DFT results

Compound & Space group & System & Functional & Remark & Result \\
\hline
MgHg3S2Te2 & Pm & (001) biaxial strain, ε = -0.8% & PBEsol & - & lowest optical phonon at the zone centre (negative if imaginary) 13.36 cm⁻¹ \\
Mg2ZnAsClI2 & Pm & - & PBEsol & - & energy of formation -0.92 eV per atom \\
BeZnS2 & I-42d & - & PBEsol & - & energy of formation -0.96 eV per atom \\
HfRh2Fe & P4/mmm & - & HSE06 & not the ground state & lowest optical phonon at the zone centre (negative if imaginary) 134.6 cm⁻¹ \\